First-principles data

nickel disilicide [Fm-3m, #225], Be-on-Si substitution, rich limits from the elemental reference phases or the onset of spontaneous vacancy formation, neglecting secondary compound phases by optB86b-vdW on r²SCAN geometries (remark: not checked against measurements) → solution energy of Be under Ni-rich conditions, relative to bulk Be -1.01 eV, solution energy of Be under Si-rich conditions, relative to bulk Be -0.52 eV
MgO [Fm-3m], F on O's site next to interstitial H, charge +1, spin 1/2, about C3v symmetry, nucleus: F with 1 H at 1.98 Å and 3 Mg at 2.05 Å, part of the defect, 1.98 Å from the atom with the most spin by HSE06 (remark: this charge is never the stable one) → ∫(ρ↑ − ρ↓) dV over the atom's Voronoi cell 0.049 electrons, s-projected spin magnetization within the atom's PAW sphere 0.005 electrons, p-projected spin magnetization within the atom's PAW sphere 0.039 electrons
single Al adatom on hydroxylated monoclinic HfO2(-111), with 2.3 terminal OH and 2.3 bridging OH per nm², no reaction with the surface by rev-vdW-DF2 (remark: the same calculation in r2SCAN+rVV10 missed its lab check) → energy required to remove the adatom from the surface to vacuum as a free atom 2.14 eV
Ir(111)-(2×2) with 0.25 ML of O in fcc sites, I atom (in I3Ti; bonded to Ti, and to Ir of the surface; one of 2 alike) of reacted TiI4 (split into I3Ti (on Ir and O) and I (on Ir)), surface coverage 0.98 nm⁻² by r²SCAN+rVV10 (remark: other products may be lower) → bond distance R(I–Ti) 2.92 Å, I–Ir bond length to the surface 2.66 Å, vertical distance above the highest heavy atom of the adsorbate-free surface 1.5 Å
C-alloyed BaTiO<sub>3</sub> perovskite with 1 C on the Ti sublattice per 8 formula units, R3m phase, no external stress by r²SCAN+rVV10 (remark: not checked against measurements; functionals give different forms of the perovskite cell) → calculated VBM–CBM gap 2.80 eV
CH<sub>3</sub>/Si(111) (1 ML, atop), surface Si atom (bonded to 3 Si, and to F of the adsorbate; 2.0 Å below the adsorbate-free surface's top heavy atom) beside reacted XeF2 (split into Xe (with no bond to the surface), CH3F (with CH3 from the slab, with no bond to the surface) and F (on Si)), surface coverage 0.87 nm⁻² by r²SCAN on r²SCAN+rVV10 geometries (remark: other products may be lower) → ground-state Bader charge of Si 0.58 e, QTAIM charge of Si in the presence of the core hole, including the hole's charge -0.36 e
perovskite RbNbO3, stress-free, space group Amm2, pseudocubic axes a ≤ b ≤ c by PBEsol on r²SCAN+rVV10 geometries (remark: not checked against measurements; the perovskite cell is probably only metastable; one mode may be slightly unstable) → mean Rb Born charge Z* parallel to a 1.21 e, bb component of the Born effective charge tensor averaged over Rb sites 1.26 e, Born effective charge along c averaged over all Rb ions 1.26 e, mean Nb Born charge Z* parallel to a 8.64 e, bb component of the Born effective charge tensor averaged over Nb sites 6.68 e, Born effective charge along c averaged over all Nb ions 6.68 e
Zr [P63/mmc], Al on Zr's site at the prismatic ⟨a⟩ edge dislocation, Burgers vector 1/3⟨11-20⟩, line along [0001], glide plane (1-100), one defect per 10.2 Å of line by RPBE on PBEsol geometries (remark: the same calculation in r2SCAN missed its lab check in other metals) → dislocation binding energy E<sub>b</sub> (E<sub>b</sub> > 0 means attraction) 0.40 eV